r2SCAN+rVV10//rev-vdW-DF2 gives HCOOH(ad) → HCOO(ad) + H(ad) on Mo(110) with toluene precoverage 1.1 nm⁻² (cell cross-section 1.75 nm^2) (remark: the same calculation in rev-vdW-DF2 missed its lab check on clean surfaces' barriers; any barrier to entering the layer is left out) an energy of the transition state relative to the gas-phase reactant of -1.37 eV.